First-principles data

PBEsol predicts that Tb5Al3 (P63/mcm) (remark: 4f moments left out) has a magnetic moment of 0.00 μB/atom.
HSE06 predicts that Hf3Y2La2O12 (P-1, No. 2) has a theoretical band gap of 5.90 eV.
r2SCAN predicts that AlInCu2Se4 (I-4, No. 82) has a shear modulus of 27 GPa and a Young's modulus of 71 GPa.
HSE06 predicts that SnBaRb2Te4 (P21/c, No. 14) has a theoretical least direct gap of 2.01 eV.